Computed values

* BiFeSrBaO6 in F-43m: MACE-MPA-0 (machine-learned potential) (remark: not the ground state) average volume per atom 14.3 Å3/atom